Calculated properties

According to HSE06, t-zirconium oxide has a calculated lowest direct bandgap of 5.796 eV. Experiment gives ZrO2 (tetragonal, P42/nmc) a smallest direct gap of 5.87 eV (film, nanostructure, 5 nm layers in Al2O3 nanolaminate, Al2O3 absorption subtracted, optical transmission and reflection).

At the optB86b-vdW level, 4H-SiC (P63mc) (started as P63mc) (remark: doubtful: it includes the strain energy of another functional's geometry) shows an energy difference ΔE with respect to the R3m phase of -780.1 meV per atom.

According to PBE+U, NaNiVO4 (Cmcm, no. 63) has a formation energy from the elements of -2.03 eV/atom.

At the HSE03 level, Rb2AgInBr6 (Fm-3m) shows a calculated energy band gap of 0.95 eV.